Q: What does DFT (r2SCAN) give for CLa2N2O4Si (P21/c)?
A: The high-frequency dielectric constant ε∞ (r2SCAN) is 3.87.

Task: estimate the DFT (r2SCAN) result for AsIn3Se4Zn (P1).
Answer: high-frequency dielectric constant ε∞ (r2SCAN) 7.58

Task: estimate the DFT (r2SCAN) result for As2O4Sr (C2/m).
Answer: high-frequency dielectric constant ε∞ (r2SCAN) 3.53

Task: estimate the DFT (r2SCAN) result for titanium tin oxide (TiSn2O4) (P42/mbc).
Answer: high-frequency dielectric constant ε∞ (r2SCAN) 6.42